Computed values

At the WC level, the (100) surface of Zr2TaGe2 [P4/mbm] (3.5 Å film) shows a density of states within about 0.2 eV of the Fermi level of 1.488 states/eV per atom.
At the DFT (PBEsol) level, Ba2N [R-3m] shows a density of states within about 0.2 eV of the Fermi level of 0.666 states/eV per atom and a mean Fermi velocity of 2.782 10⁵ m/s.
At the r²SCAN+SOC level, the (110) surface of Sc3VRu4 [P4/mmm] (8.8 Å film) shows a density of states within about 0.2 eV of the Fermi level of 0.784 states/eV per atom.
According to r²SCAN+rVV10, YCuPb [P63mc] has a density of states within about 0.2 eV of the Fermi level of 0.144 states/eV per atom.
At the DFT (r2SCAN) level, InBiS2 [P21/m] shows a density of states within about 0.2 eV of the Fermi level of 0.142 states/eV per atom.
According to vdW-DF3-opt1, the (110) surface of WRu2Zn [Fm-3m] (6.4 Å film) (remark: doubtful) has a density of states within about 0.2 eV of the Fermi level of 0.915 states/eV per atom.
At the rev-vdW-DF2 level, a (11-20) film of NiAuSnSb (about 10 Å thick (on the ordered crystal's own axes), with Ge for the outermost Sn) shows a density of states within about 0.2 eV of the Fermi level of 0.536 states/eV per atom.
At the r²SCAN+rVV10 level, the (001) surface of Ta2Cr [I4/mmm] (14.5 Å film) shows a density of states within about 0.2 eV of the Fermi level of 0.810 states/eV per atom.